Simulation summary

formula, space group, theory, result
NdTe3, Cmcm, r2SCAN+rVV10, DOS at the Fermi level (SOC included) 0.24 per eV per atom
monoclinic zinc nickel telluride ZnNi₂Te₃, P2₁/m, r2SCAN+rVV10, DOS at the Fermi level (SOC included) 0.62 per eV per atom
monoclinic thallium indium sulfide Tl₃InS₂, C2/m, r2SCAN+rVV10, DOS at the Fermi level (SOC included) 0.11 per eV per atom
monoclinic scandium hafnium nitride Sc₅HfN₅, C2/m, r2SCAN, DOS at the Fermi level (SOC included) 0.28 per eV per atom; cohesion energy calculated with SO coupling 6.52 eV atom⁻¹
hexagonal indium tantalum selenide In₂Ta₃Se₆, P-6m2, r2SCAN+rVV10, DOS at the Fermi level (SOC included) 0.32 per eV per atom
hexagonal tin tantalum sulfide SnTaS₂, P6₃/mmc, r2SCAN, DOS at the Fermi level (SOC included) 0.31 per eV per atom
rhombohedral Ca-Ir-Zn compound Ca₂IrZn, R3m, r2SCAN+rVV10, DOS at the Fermi level (SOC included) 0.67 per eV per atom; cohesion energy calculated with SO coupling 3.55 eV atom⁻¹
B1 thorium monoantimonide, -, r2SCAN+rVV10, DOS at the Fermi level (SOC included) 0.70 per eV per atom
rhombohedral tin telluride Sn₂Te₃, R-3m, r2SCAN+rVV10, DOS at the Fermi level (SOC included) 0.44 per eV per atom
Nb2IrTe6, C2/m, r2SCAN+rVV10, DOS at the Fermi level (SOC included) 0.48 per eV per atom
rhombohedral GST124, R3m, r2SCAN+rVV10, DOS at the Fermi level (SOC included) 0.007 per eV per atom
Sc5As4Te, Immm, r2SCAN, DOS at the Fermi level (SOC included) 0.21 per eV per atom